Relaxed structures from a DFT study of an adatom of Ge on free-standing monolayer h-BN

They can include metastable forms and reference structures, such as a clean host or a free molecule. Learned potentials proposed many of the starting structures, and made any amorphous part.

A slab (B81GeN81, charge -2), relaxed in r2SCAN+rVV10:
163
Lattice="22.4948 0 0 -11.2474 19.4811 0 0 0 16" pbc="T T F"
N -2.499 10.101 6.643
N 0 10.101 6.643
B -3.749 10.823 6.648
B -1.25 10.823 6.637
B 1.25 10.823 6.648
N -3.748 12.265 6.644
N -1.25 12.265 6.63
N 1.249 12.265 6.645
B -2.5 12.987 6.636
B 0 12.987 6.637
N -2.499 14.43 6.641
N 0 14.43 6.641
B -1.25 15.151 6.643
N 7.498 1.442 6.708
N 9.998 1.442 6.691
N 12.498 1.442 6.709
B 6.245 2.162 6.73
B 8.747 2.163 6.699
B 11.249 2.163 6.7
B 13.751 2.162 6.732
N 6.248 3.607 6.722
N 8.748 3.607 6.703
N 11.248 3.607 6.703
N 13.748 3.607 6.723
B 4.996 4.327 6.729
B 7.497 4.328 6.71
B 9.998 4.328 6.704
B 12.499 4.328 6.711
B 15 4.327 6.73
N -2.499 5.775 6.724
N 0 5.775 6.723
N 2.499 5.773 6.717
N 4.998 5.772 6.711
N 7.498 5.772 6.709
N 9.998 5.772 6.71
N 12.498 5.772 6.709
N 14.997 5.772 6.712
N 17.496 5.773 6.718
B -3.748 6.493 6.705
B -1.25 6.494 6.706
B 1.249 6.493 6.705
B 3.748 6.493 6.705
B 6.248 6.494 6.708
B 8.748 6.494 6.714
B 11.248 6.494 6.714
B 13.748 6.494 6.709
B 16.248 6.493 6.705
N -3.749 7.938 6.675
N -1.25 7.938 6.671
N 1.25 7.938 6.675
N 3.749 7.937 6.687
N 6.248 7.937 6.708
N 8.748 7.937 6.727
N 11.248 7.937 6.727
N 13.747 7.937 6.708
N 16.247 7.937 6.688
B -4.998 8.658 6.674
B -2.499 8.658 6.662
B 0 8.658 6.662
B 2.499 8.658 6.674
B 4.999 8.659 6.698
B 7.498 8.661 6.727
B 9.998 8.661 6.743
B 12.497 8.661 6.727
B 14.997 8.659 6.698
N -4.998 10.101 6.662
N 2.499 10.101 6.662
N 4.998 10.101 6.7
N 7.498 10.101 6.748
N 12.498 10.101 6.748
N 14.997 10.101 6.7
B -6.249 10.823 6.682
B 3.75 10.823 6.682
B 6.249 10.826 6.735
B 13.746 10.826 6.735
N -6.247 12.265 6.687
N 3.748 12.265 6.688
B -7.499 12.989 6.731
B -5 12.987 6.668
B 2.5 12.987 6.668
B 5 12.989 6.732
N -4.998 14.429 6.676
N 2.499 14.429 6.677
B -6.251 15.151 6.719
B -3.75 15.151 6.662
B 1.251 15.151 6.662
B 3.752 15.151 6.72
N -6.249 16.593 6.734
N -3.749 16.594 6.673
N -1.25 16.594 6.654
N 1.25 16.594 6.674
N 3.75 16.593 6.736
B -5.003 17.314 6.709
B -2.501 17.315 6.668
B 0.001 17.315 6.668
B 2.504 17.314 6.71
N -5 18.758 6.721
N -2.5 18.758 6.679
N 0.001 18.758 6.68
N 2.501 18.758 6.723
B -3.752 19.479 6.702
B -1.25 19.479 6.682
B 1.253 19.479 6.703
N 4.998 1.442 6.763
N 14.998 1.442 6.765
B 3.743 2.16 6.792
B 16.253 2.16 6.793
N -1.25 3.613 6.807
N 1.25 3.611 6.788
N 3.748 3.607 6.757
N 16.247 3.607 6.758
N 18.746 3.611 6.789
B -2.498 4.329 6.775
B -0.001 4.329 6.775
B 2.497 4.328 6.755
B 17.499 4.328 6.755
N 9.998 10.101 6.777
B 8.749 10.829 6.79
B 11.247 10.829 6.79
N 6.247 12.265 6.758
N 8.747 12.265 6.843
N 11.248 12.265 6.843
N 13.748 12.265 6.757
B 7.499 12.993 6.824
B 12.496 12.993 6.824
N -7.496 14.428 6.751
N 4.997 14.428 6.752
B 6.252 15.152 6.827
B 13.743 15.152 6.826
B -7.506 17.313 6.8
B 5.007 17.313 6.801
N -7.498 18.757 6.815
N 4.999 18.757 6.816
B -6.255 19.477 6.767
B 3.756 19.477 6.768
N 2.499 1.443 6.851
N 17.497 1.443 6.852
N 0.002 1.454 6.919
N 19.994 1.454 6.92
B -1.25 2.166 6.89
B 1.246 2.164 6.855
B 18.75 2.164 6.856
B 9.998 12.999 6.904
N 7.495 14.427 6.868
N 12.501 14.427 6.868
N -8.746 16.591 6.85
N 6.247 16.591 6.851
B -8.758 19.473 6.885
B 6.259 19.473 6.887
N 9.998 14.425 7.012
B 8.745 15.166 7.002
B 11.251 15.166 7.002
B 7.512 17.302 6.992
B 12.484 17.302 6.991
N -9.992 18.758 6.988
N 7.493 18.758 6.989
B 0.006 0.01 7.075
B 19.99 0.01 7.075
N 8.73 16.58 7.122
N 11.265 16.58 7.122
N 9.998 18.78 7.158
B 9.998 17.298 7.516
Ge 9.998 18.47 9.37

A slab (B81GeN81, charge -2, net moment 2 μB), relaxed in HSE06:
163
Lattice="22.4557 0 0 -11.2278 19.4472 0 0 0 16" pbc="T T F"
B 2.489 -0.001 6.142
B 19.967 -0.001 6.143
N 0 1.442 6.111
N 2.495 1.44 6.133
N 19.961 1.44 6.135
B -1.244 2.156 6.143
B 1.244 2.156 6.142
N -1.247 3.602 6.143
N 1.247 3.602 6.143
N -8.732 16.566 6.142
N 8.733 16.566 6.144
N 11.228 16.566 6.133
B -9.982 17.292 6.142
B 9.983 17.292 6.143
N -9.979 18.726 6.11
N -7.485 18.727 6.143
N 7.485 18.727 6.145
N 9.979 18.726 6.112
B 0 0 6.156
B 4.985 -0.001 6.156
B 7.483 0 6.162
B 9.98 0.001 6.164
B 12.476 0.001 6.165
B 14.973 0 6.164
B 17.471 -0.001 6.158
N 4.99 1.44 6.152
N 7.485 1.44 6.16
N 9.98 1.44 6.163
N 12.476 1.44 6.164
N 14.971 1.44 6.162
N 17.466 1.44 6.155
B 3.737 2.158 6.152
B 6.234 2.159 6.159
B 8.731 2.161 6.163
B 11.228 2.161 6.164
B 13.725 2.161 6.164
B 16.222 2.159 6.162
B 18.719 2.158 6.154
N 3.742 3.601 6.151
N 6.237 3.601 6.158
N 8.732 3.601 6.162
N 11.228 3.601 6.164
N 13.723 3.601 6.163
N 16.219 3.601 6.16
N 18.714 3.601 6.153
B -2.492 4.318 6.156
B 0 4.317 6.153
B 2.492 4.318 6.155
B 4.987 4.319 6.158
B 7.484 4.321 6.161
B 9.98 4.322 6.162
B 12.476 4.322 6.163
B 14.972 4.321 6.163
B 17.469 4.319 6.16
N -2.495 5.762 6.157
N 0 5.763 6.155
N 2.495 5.762 6.156
N 4.99 5.762 6.158
N 7.485 5.762 6.16
N 9.98 5.762 6.162
N 12.476 5.762 6.163
N 14.971 5.762 6.162
N 17.466 5.762 6.16
B -3.741 6.48 6.161
B -1.247 6.479 6.16
B 1.247 6.479 6.159
B 3.741 6.48 6.159
B 6.237 6.481 6.16
B 8.733 6.482 6.161
B 11.228 6.482 6.162
B 13.723 6.482 6.162
B 16.219 6.481 6.162
N -3.742 7.923 6.16
N -1.247 7.923 6.159
N 1.247 7.923 6.159
N 3.742 7.923 6.159
N 6.237 7.923 6.159
N 8.733 7.923 6.16
N 11.228 7.923 6.162
N 13.723 7.923 6.162
N 16.218 7.923 6.161
B -4.99 8.642 6.161
B -2.495 8.642 6.161
B 0 8.642 6.161
B 2.495 8.642 6.161
B 4.99 8.642 6.16
B 7.486 8.643 6.16
B 9.981 8.644 6.16
B 12.475 8.644 6.16
B 14.97 8.643 6.161
N -4.99 10.084 6.16
N -2.495 10.084 6.16
N 0 10.084 6.16
N 2.495 10.084 6.16
N 4.99 10.084 6.159
N 7.485 10.084 6.159
N 9.98 10.084 6.159
N 12.476 10.084 6.16
N 14.971 10.084 6.16
B -6.239 10.804 6.161
B -3.743 10.804 6.161
B -1.248 10.803 6.162
B 1.248 10.803 6.162
B 3.743 10.804 6.161
B 6.239 10.804 6.16
B 8.734 10.805 6.16
B 11.228 10.806 6.159
B 13.722 10.805 6.16
N -6.237 12.245 6.159
N -3.742 12.245 6.16
N -1.247 12.245 6.162
N 1.248 12.245 6.162
N 3.742 12.245 6.161
N 6.237 12.245 6.16
N 8.733 12.245 6.158
N 11.228 12.245 6.157
N 13.723 12.245 6.158
B -7.487 12.967 6.16
B -4.991 12.966 6.161
B -2.496 12.965 6.163
B 0 12.965 6.164
B 2.496 12.965 6.163
B 4.992 12.966 6.162
B 7.487 12.967 6.16
B 9.981 12.969 6.158
B 12.475 12.969 6.158
N -7.485 14.406 6.156
N -4.99 14.405 6.16
N -2.495 14.405 6.162
N 0 14.405 6.163
N 2.495 14.405 6.163
N 4.99 14.405 6.161
N 7.485 14.406 6.157
N 9.98 14.406 6.152
N 12.476 14.406 6.151
B -8.735 15.13 6.155
B -6.24 15.128 6.16
B -3.744 15.126 6.163
B -1.248 15.126 6.164
B 1.248 15.126 6.165
B 3.744 15.126 6.164
B 6.24 15.128 6.161
B 8.735 15.13 6.156
B 11.228 15.132 6.151
N -6.237 16.566 6.156
N -3.742 16.566 6.161
N -1.247 16.566 6.163
N 1.248 16.566 6.164
N 3.742 16.566 6.163
N 6.237 16.566 6.158
B -7.489 17.289 6.153
B -4.993 17.287 6.161
B -2.496 17.287 6.164
B 0 17.287 6.165
B 2.497 17.287 6.165
B 4.993 17.287 6.163
B 7.489 17.289 6.155
N -4.99 18.726 6.158
N -2.495 18.727 6.162
N 0 18.727 6.164
N 2.495 18.727 6.164
N 4.99 18.726 6.16
Ge -11.213 19.436 9.89

A slab (B81GeN81, charge +2), relaxed in HSE06:
163
Lattice="22.4557 0 0 -11.2278 19.4472 0 0 0 16" pbc="T T F"
N -2.497 5.765 7.035
N 17.463 5.766 7.037
B -3.748 6.49 7.027
B -1.25 6.491 7.042
B 16.213 6.487 7.045
N -3.744 7.926 7.017
N -1.248 7.925 7.037
N 16.216 7.926 7.034
B -4.992 8.646 7.019
B -2.496 8.648 7.023
N -4.992 10.087 7.016
N -2.496 10.087 7.022
N 14.969 10.086 7.046
B -6.237 10.801 7.029
B -3.742 10.806 7.018
B -1.247 10.808 7.04
N -6.239 12.247 7.033
N -3.744 12.249 7.026
N -1.248 12.249 7.048
B -4.987 12.964 7.032
B -2.494 12.968 7.043
N -4.992 14.411 7.048
B 12.472 0.008 7.129
B 14.959 0.01 7.103
B 17.442 0.015 7.114
B 0.001 0.062 7.085
N 12.475 1.446 7.137
N 14.968 1.446 7.104
N 17.462 1.446 7.107
N 19.959 1.444 7.138
N 0.002 1.452 7.066
B -1.263 2.19 7.082
B 1.265 2.19 7.129
B 13.716 2.169 7.117
B 16.204 2.173 7.093
B 18.692 2.18 7.099
N -1.249 3.605 7.062
N 1.251 3.605 7.115
N 13.721 3.606 7.112
N 16.215 3.606 7.075
N 18.71 3.606 7.063
B -2.505 4.337 7.052
B 0.001 4.337 7.073
B 2.506 4.337 7.15
B 12.473 4.327 7.134
B 14.963 4.329 7.085
B 17.455 4.333 7.056
N 0.001 5.763 7.065
N 2.497 5.765 7.136
N 12.475 5.766 7.127
N 14.969 5.766 7.072
B 1.251 6.491 7.095
B 11.228 6.483 7.147
B 13.72 6.485 7.093
N 1.248 7.925 7.088
N 3.744 7.926 7.142
N 11.228 7.925 7.137
N 13.722 7.925 7.082
B 0 8.649 7.059
B 2.497 8.648 7.111
B 9.981 8.639 7.149
B 12.475 8.639 7.106
B 14.969 8.642 7.052
N 0 10.087 7.057
N 2.496 10.087 7.102
N 4.991 10.087 7.135
N 7.486 10.085 7.148
N 9.981 10.084 7.141
N 12.475 10.084 7.101
B 1.248 10.808 7.078
B 3.743 10.806 7.113
B 6.237 10.801 7.134
B 8.732 10.794 7.14
B 11.228 10.791 7.125
B 13.724 10.795 7.073
N 1.248 12.249 7.079
N 3.744 12.249 7.101
N 6.239 12.247 7.116
N 8.734 12.245 7.131
N 11.228 12.244 7.136
N 13.722 12.245 7.077
B 9.978 12.942 7.142
B 12.478 12.943 7.119
B -7.481 12.954 7.055
B 0 12.969 7.069
B 2.494 12.968 7.089
B 4.987 12.964 7.099
B 7.481 12.953 7.113
N -7.487 14.407 7.061
N -2.496 14.411 7.064
N 0 14.41 7.083
N 2.496 14.41 7.09
N 4.992 14.41 7.083
N 7.487 14.406 7.09
B -8.719 15.103 7.086
B -6.227 15.124 7.062
B -3.737 15.13 7.071
B -1.246 15.131 7.085
B 1.246 15.13 7.093
B 3.737 15.129 7.087
B 6.227 15.123 7.076
B 8.719 15.102 7.095
N -8.726 16.567 7.068
N -6.236 16.573 7.101
N -3.742 16.572 7.11
N -1.247 16.572 7.112
N 1.247 16.572 7.107
N 3.742 16.572 7.092
N 6.236 16.572 7.077
N 8.727 16.566 7.05
B -9.93 17.262 7.09
B -7.455 17.293 7.123
B -4.975 17.294 7.13
B -2.488 17.293 7.127
B 0 17.293 7.119
B 2.489 17.293 7.103
B 4.975 17.294 7.09
B 7.455 17.292 7.084
B 9.931 17.261 7.071
N 0 18.732 7.138
N 2.494 18.733 7.111
N 4.988 18.733 7.099
N 7.484 18.732 7.145
B 5.014 0.014 7.208
B 7.497 0.01 7.183
B 9.984 0.008 7.16
B 19.912 0.032 7.195
N 2.497 1.445 7.221
N 4.994 1.446 7.23
N 7.488 1.446 7.209
N 9.982 1.446 7.178
B 3.764 2.18 7.215
B 6.252 2.173 7.221
B 8.74 2.169 7.198
B 11.228 2.168 7.16
N 3.746 3.606 7.193
N 6.241 3.607 7.217
N 8.735 3.606 7.202
N 11.228 3.606 7.163
B 5.001 4.333 7.2
B 7.493 4.329 7.206
B 9.983 4.327 7.181
N 4.993 5.766 7.184
N 7.487 5.766 7.193
N 9.981 5.766 7.174
B 3.749 6.49 7.155
B 6.243 6.488 7.184
B 8.736 6.485 7.18
N 6.239 7.926 7.17
N 8.734 7.925 7.168
B 4.992 8.646 7.15
B 7.487 8.642 7.163
N 9.981 14.407 7.163
N 12.475 14.408 7.152
B 11.228 15.074 7.208
N -7.484 18.732 7.216
N -4.988 18.733 7.176
N -2.494 18.733 7.16
B 2.543 0.031 7.26
N 11.227 16.587 7.274
N -9.997 18.721 7.3
N 9.995 18.722 7.268
Ge 11.21 18.009 8.984

A slab (B81GeN81, charge +1, net moment 1 μB), relaxed in HSE06:
163
Lattice="22.4557 0 0 -11.2278 19.4472 0 0 0 16" pbc="T T F"
N 4.996 1.434 6.841
N 7.49 1.434 6.837
N 9.984 1.434 6.847
B 3.757 2.158 6.831
B 6.246 2.156 6.827
B 8.738 2.155 6.836
N 1.254 3.596 6.844
N 3.749 3.595 6.809
N 6.243 3.595 6.812
N 8.738 3.595 6.832
B 2.508 4.321 6.82
B 5 4.318 6.807
B 7.492 4.316 6.821
N 2.501 5.756 6.824
N 4.996 5.756 6.809
N 7.49 5.756 6.825
B 3.751 6.478 6.818
B 6.245 6.477 6.821
B 8.738 6.476 6.849
N 3.747 7.916 6.83
N 6.243 7.916 6.837
B 2.501 8.637 6.845
B 4.996 8.636 6.839
N 3.748 16.559 6.847
N 0.011 1.437 6.911
N 2.502 1.434 6.859
N 12.479 1.434 6.871
N 14.974 1.434 6.914
B 1.271 2.164 6.858
B 11.23 2.155 6.86
B 13.721 2.156 6.9
N 11.232 3.595 6.865
N 13.726 3.595 6.919
B 0.014 4.322 6.895
B 9.984 4.316 6.85
B 12.476 4.317 6.895
N 0.005 5.753 6.888
N 9.985 5.756 6.859
N 12.479 5.755 6.906
B -1.242 6.477 6.928
B 1.256 6.478 6.852
B 11.231 6.476 6.889
B 13.723 6.477 6.935
N -1.244 7.912 6.916
N 1.252 7.914 6.857
N 8.737 7.916 6.867
N 11.232 7.916 6.906
N 13.726 7.916 6.943
B -2.492 8.636 6.937
B 0.005 8.636 6.884
B 7.49 8.635 6.861
B 9.984 8.635 6.899
B 12.478 8.636 6.935
N -2.492 10.074 6.927
N 0.003 10.075 6.883
N 2.499 10.076 6.854
N 4.995 10.077 6.854
N 7.49 10.077 6.884
N 9.984 10.076 6.927
B -3.74 10.797 6.942
B -1.244 10.796 6.902
B 1.251 10.796 6.867
B 3.747 10.796 6.856
B 6.242 10.794 6.876
B 8.737 10.793 6.92
N -3.74 12.237 6.937
N -1.245 12.236 6.897
N 1.251 12.237 6.867
N 3.747 12.237 6.862
N 6.242 12.237 6.892
B -2.492 12.957 6.913
B 0.003 12.957 6.878
B 2.498 12.956 6.861
B 4.993 12.954 6.876
B 7.488 12.951 6.928
N -4.989 14.399 6.949
N -2.493 14.398 6.905
N 0.003 14.398 6.871
N 2.499 14.398 6.856
N 4.995 14.397 6.874
N 7.49 14.398 6.941
B -3.739 15.118 6.919
B -1.245 15.118 6.882
B 1.25 15.117 6.858
B 3.744 15.115 6.856
B 6.239 15.11 6.898
N -3.741 16.56 6.903
N -1.244 16.559 6.872
N 1.252 16.559 6.853
N 6.242 16.557 6.877
B -4.986 17.28 6.911
B -2.492 17.28 6.878
B 0.002 17.279 6.859
B 2.495 17.279 6.851
B 4.988 17.276 6.854
B 7.48 17.264 6.912
N -7.483 18.722 6.923
N -4.987 18.721 6.881
N -2.492 18.72 6.861
N 0.004 18.72 6.856
N 2.499 18.721 6.861
N 4.993 18.721 6.867
N 7.482 18.715 6.855
B -8.717 19.445 6.924
B -6.229 19.442 6.878
B -3.737 19.441 6.858
B -1.245 19.441 6.853
B 1.247 19.441 6.861
B 3.738 19.441 6.88
B 6.224 19.44 6.9
B 0.034 0.008 7.031
N 17.471 1.431 7.006
B -1.215 2.173 7.014
B 16.21 2.158 6.972
N -1.242 3.591 6.978
N 16.221 3.593 6.997
B -2.492 4.321 7.02
B 14.967 4.318 6.958
B 17.46 4.32 7.025
N -2.491 5.75 6.984
N 14.973 5.754 6.96
N 17.469 5.752 7.001
B -3.742 6.477 6.986
B 16.217 6.477 6.976
N -3.739 7.912 6.965
N 16.221 7.914 6.969
B -4.988 8.636 6.965
B 14.972 8.636 6.96
N -4.987 10.075 6.959
N 12.478 10.077 6.957
N 14.973 10.076 6.968
B -6.235 10.796 6.967
B 11.231 10.794 6.959
B 13.726 10.795 6.974
N -6.236 12.238 6.973
N 8.737 12.237 6.95
N 11.23 12.237 6.994
N 13.725 12.238 6.996
B -7.482 12.956 6.992
B -4.987 12.957 6.954
B 9.983 12.95 6.994
B 12.478 12.953 7.013
N -7.485 14.4 7.001
N 9.982 14.398 7.036
N 12.476 14.399 7.044
B -8.729 15.115 7.029
B -6.234 15.118 6.969
B 8.734 15.106 7.003
N -8.733 16.562 7.028
N -6.237 16.561 6.952
N 8.735 16.562 7.03
B -7.479 17.28 6.969
N -9.978 18.724 7.01
B 8.699 19.418 6.99
B 18.69 2.166 7.103
N 18.717 3.589 7.077
B 11.231 15.108 7.067
N 11.227 16.562 7.116
B -9.971 17.276 7.06
B 9.981 17.25 7.13
N 19.975 1.418 7.203
N 9.975 18.738 7.217
Ge 20.662 0.414 9.193

A slab (B81GeN81, charge +1, net moment 1 μB), relaxed in HSE06:
163
Lattice="22.4557 0 0 -11.2278 19.4472 0 0 0 16" pbc="T T F"
B 9.978 0.003 6.845
B 12.47 0.003 6.845
N 9.976 1.443 6.847
N 12.471 1.443 6.83
N 14.966 1.443 6.831
B 11.223 2.165 6.837
B 13.714 2.165 6.822
B 16.204 2.167 6.827
N 11.223 3.604 6.84
N 13.718 3.604 6.811
N 16.213 3.604 6.808
B 12.469 4.326 6.826
B 14.961 4.327 6.807
B 17.453 4.33 6.825
N 12.471 5.765 6.834
N 14.965 5.765 6.81
N 17.461 5.765 6.828
B 13.716 6.486 6.825
B 16.21 6.487 6.818
N 13.718 7.925 6.838
N 16.214 7.925 6.826
B 14.965 8.646 6.834
B 17.46 8.646 6.841
N -4.994 10.085 6.843
N 14.966 10.086 6.844
B 16.214 10.805 6.842
N -6.242 12.246 6.843
N -3.746 12.246 6.85
B -4.993 12.965 6.84
N -4.994 14.407 6.833
B -6.239 15.125 6.833
B -3.745 15.127 6.837
N -6.242 16.569 6.826
N -3.746 16.569 6.834
B -7.483 17.285 6.837
B -4.99 17.288 6.834
B -2.497 17.289 6.842
N -9.977 18.725 6.846
N -2.498 18.73 6.845
N -0.003 18.729 6.847
B 2.509 0.002 6.896
B 4.995 0.004 6.877
B 7.486 0.003 6.857
B 14.962 0.004 6.865
B 17.451 0.007 6.915
N 4.986 1.443 6.922
N 7.482 1.443 6.878
N 17.459 1.444 6.855
N 19.95 1.446 6.917
B 6.24 2.165 6.914
B 8.731 2.165 6.869
B 18.691 2.174 6.862
N 6.235 3.604 6.944
N 8.729 3.604 6.885
N 18.707 3.605 6.853
B 7.485 4.326 6.922
B 9.977 4.325 6.867
B 19.947 4.331 6.911
N -2.499 5.762 6.903
N 7.482 5.764 6.939
N 9.976 5.765 6.881
B -1.253 6.486 6.947
B 8.731 6.485 6.917
B 11.223 6.485 6.864
B 18.705 6.488 6.86
N -3.746 7.924 6.86
N -1.251 7.921 6.93
N 8.729 7.925 6.934
N 11.224 7.925 6.881
B -2.499 8.646 6.888
B 9.977 8.644 6.917
B 12.471 8.644 6.866
N -2.498 10.084 6.88
N -0.003 10.083 6.934
N 9.977 10.085 6.939
N 12.471 10.086 6.883
B -3.746 10.805 6.856
B -1.25 10.805 6.9
B 1.245 10.806 6.949
B 11.224 10.802 6.921
B 13.719 10.803 6.867
N -1.25 12.245 6.887
N 1.245 12.246 6.935
N 11.224 12.246 6.944
N 13.719 12.246 6.876
B -2.498 12.966 6.861
B -0.003 12.966 6.903
B 12.473 12.96 6.914
B 14.968 12.963 6.855
N -7.49 14.407 6.851
N -2.498 14.407 6.851
N -0.002 14.407 6.889
N 2.494 14.408 6.938
N 12.471 14.407 6.922
B -1.25 15.127 6.863
B 1.245 15.127 6.903
B 13.722 15.119 6.876
N -8.737 16.567 6.857
N -1.25 16.568 6.853
N 1.246 16.569 6.884
N 3.742 16.57 6.935
B -0.003 17.289 6.86
B 2.491 17.289 6.893
B 12.481 17.273 6.897
N -7.488 18.731 6.857
N -4.994 18.73 6.852
N 2.493 18.73 6.865
N 4.988 18.731 6.908
B 19.927 0.017 7.029
N 2.49 1.44 7.014
B 3.751 2.167 6.986
B 21.176 2.182 7.027
N -1.253 3.6 6.997
N 3.74 3.602 7.023
B -0.003 4.33 7.044
B 4.994 4.327 6.988
N -0.004 5.759 7.009
N 2.492 5.761 7.033
N 4.988 5.763 6.996
B 1.247 6.486 7.014
B 3.744 6.486 7.011
B 6.238 6.486 6.971
N 1.244 7.921 6.989
N 3.74 7.923 7.001
N 6.235 7.924 6.978
B -0.003 8.645 6.953
B 2.493 8.645 6.991
B 4.989 8.645 6.991
B 7.483 8.644 6.964
N 2.492 10.084 6.976
N 4.988 10.085 6.992
N 7.483 10.085 6.979
B 3.74 10.805 6.983
B 6.235 10.804 6.992
B 8.73 10.802 6.972
N 3.741 12.247 6.978
N 6.236 12.247 7.004
N 8.731 12.246 6.997
B 2.492 12.966 6.951
B 4.987 12.965 6.993
B 7.482 12.962 7.014
B 9.978 12.959 6.989
N 4.99 14.409 6.993
N 7.485 14.408 7.037
N 9.979 14.407 7.025
B 3.739 15.127 6.957
B 6.234 15.124 7.019
B 11.227 15.115 6.987
N 6.239 16.571 7.014
N 11.226 16.571 7.014
B 4.984 17.289 6.952
B 7.477 17.285 7.048
N 7.484 18.733 7.001
B -11.194 19.427 6.988
B 1.272 2.175 7.117
N 1.244 3.598 7.1
B 2.501 4.328 7.052
B 8.73 15.117 7.055
N 8.734 16.571 7.103
B 9.98 17.259 7.118
N -0.014 1.426 7.212
N 9.986 18.747 7.212
Ge 21.755 0.413 9.193

A slab (B81GeN81, net moment 2 μB), relaxed in HSE06:
163
Lattice="22.4557 0 0 -11.2278 19.4472 0 0 0 16" pbc="T T F"
N 13.715 3.606 6.648
B 12.468 4.326 6.644
N 12.468 5.767 6.638
N 14.963 5.767 6.649
B 11.22 6.487 6.645
B 13.715 6.487 6.645
B 7.479 0.005 6.72
B 9.973 0.005 6.691
B 12.468 0.004 6.674
B 14.963 0.005 6.678
B 17.457 0.005 6.695
B 19.95 0.005 6.727
N 4.984 1.445 6.745
N 7.478 1.445 6.714
N 9.973 1.445 6.682
N 12.468 1.445 6.664
N 14.963 1.445 6.67
N 17.458 1.445 6.69
N 19.952 1.445 6.718
B 3.738 2.168 6.748
B 6.231 2.166 6.724
B 8.726 2.165 6.692
B 11.22 2.165 6.665
B 13.715 2.165 6.66
B 16.21 2.165 6.676
B 18.704 2.166 6.7
B 21.198 2.168 6.729
N -1.256 3.606 6.711
N 1.24 3.605 6.731
N 3.736 3.606 6.726
N 6.231 3.606 6.711
N 8.726 3.606 6.68
N 11.22 3.606 6.652
N 16.21 3.606 6.668
N 18.705 3.606 6.692
B -0.008 4.326 6.717
B 2.488 4.327 6.724
B 4.984 4.327 6.714
B 7.478 4.326 6.691
B 9.973 4.326 6.66
B 14.963 4.326 6.654
B 17.458 4.326 6.678
B 19.952 4.327 6.699
N -2.503 5.767 6.693
N -0.008 5.766 6.706
N 2.488 5.766 6.711
N 4.983 5.767 6.703
N 7.478 5.767 6.681
N 9.973 5.767 6.652
N 17.458 5.767 6.673
B -1.255 6.487 6.696
B 1.24 6.487 6.704
B 3.735 6.487 6.702
B 6.23 6.487 6.689
B 8.725 6.487 6.665
B 16.21 6.487 6.662
B 18.705 6.487 6.682
N -3.75 7.927 6.68
N -1.255 7.927 6.687
N 1.24 7.927 6.69
N 3.735 7.927 6.69
N 6.23 7.927 6.683
N 8.725 7.927 6.667
N 11.22 7.927 6.653
N 13.715 7.927 6.654
N 16.21 7.927 6.667
B -2.503 8.648 6.682
B -0.008 8.648 6.682
B 2.488 8.648 6.684
B 4.983 8.648 6.684
B 7.478 8.648 6.677
B 9.973 8.647 6.666
B 12.468 8.647 6.662
B 14.963 8.647 6.668
B 17.458 8.648 6.678
N -4.998 10.088 6.686
N -2.503 10.088 6.679
N -0.008 10.088 6.67
N 2.488 10.088 6.67
N 4.983 10.088 6.678
N 7.478 10.088 6.683
N 9.973 10.088 6.681
N 12.468 10.088 6.682
N 14.963 10.088 6.686
B -3.75 10.808 6.687
B -1.255 10.808 6.673
B 1.24 10.808 6.666
B 3.735 10.808 6.672
B 6.23 10.808 6.683
B 8.725 10.808 6.689
B 11.22 10.808 6.692
B 13.715 10.808 6.695
B 16.211 10.808 6.695
N -6.245 12.248 6.712
N -3.75 12.249 6.696
N -1.255 12.249 6.672
N 1.24 12.249 6.66
N 3.735 12.249 6.669
N 6.23 12.249 6.689
N 8.725 12.248 6.702
N 11.22 12.248 6.711
N 13.715 12.248 6.716
B -4.998 12.969 6.712
B -2.503 12.969 6.688
B -0.008 12.969 6.666
B 2.488 12.969 6.664
B 4.983 12.969 6.682
B 7.478 12.969 6.7
B 9.973 12.968 6.713
B 12.468 12.968 6.724
B 14.963 12.968 6.722
N -7.492 14.409 6.737
N -4.998 14.41 6.725
N -2.503 14.41 6.697
N -0.008 14.41 6.67
N 2.488 14.41 6.667
N 4.983 14.41 6.687
N 7.478 14.41 6.708
N 9.973 14.409 6.723
N 12.468 14.409 6.743
B -6.245 15.129 6.739
B -3.75 15.13 6.717
B -1.255 15.13 6.687
B 1.24 15.13 6.67
B 3.735 15.13 6.679
B 6.23 15.13 6.7
B 8.725 15.129 6.721
B 11.22 15.126 6.745
N -3.75 16.571 6.723
N -1.255 16.571 6.693
N 1.24 16.571 6.675
N 3.735 16.571 6.682
N 6.23 16.571 6.702
N 8.726 16.571 6.726
B -4.997 17.291 6.739
B -2.502 17.291 6.709
B -0.007 17.291 6.683
B 2.487 17.291 6.678
B 4.982 17.291 6.691
B 7.477 17.291 6.713
N -4.997 18.732 6.736
N -2.502 18.731 6.708
N -0.007 18.731 6.682
N 2.487 18.731 6.676
N 4.982 18.731 6.689
N 7.477 18.731 6.707
B 4.986 0.006 6.754
B 22.431 0.014 6.845
N -0.009 1.447 6.763
N 2.489 1.447 6.775
B 1.24 2.168 6.763
B 13.716 15.126 6.753
N -8.739 16.568 6.783
N -6.245 16.571 6.751
N 11.219 16.568 6.771
B -7.491 17.29 6.779
B 9.971 17.29 6.758
N -7.49 18.731 6.784
N 9.97 18.731 6.761
B 2.505 0.015 6.858
B 12.468 17.271 6.855
N -9.989 18.732 6.964
Ge -9.999 18.737 9.362
